According to r²SCAN, BaP2Pd2 in P4/mmm has a plasma energy (a) of 4.9 eV and a plasma energy (c) of 3.5 eV.
At the PBEsol + SOC level, Ag3SnTe4 in I-42m shows a plasma energy (a) of 2.5 eV and a plasma energy (c) of 2.5 eV.
According to r²SCAN, GeRuTm in Pnma has a plasma energy of 3.2 eV, a root mean square Fermi speed of 0.30 ×10⁶ m/s, a states of both spins at Fermi level of 0.80 per eV per atom, an electron phonon coupling lambda of 0.60, a transport electron phonon coupling of 0.61 and a phonon energy below which half of the transport coupling lies of 13 meV.
At the r²SCAN level, BaSn in Cmcm shows a plasma energy of 1.6 eV, a root mean square Fermi speed of 0.41 ×10⁶ m/s, a states of both spins at Fermi level of 0.25 per eV per atom, an electron phonon coupling lambda of 0.15, a transport electron phonon coupling of 0.15 and a phonon energy below which half of the transport coupling lies of 9.6 meV.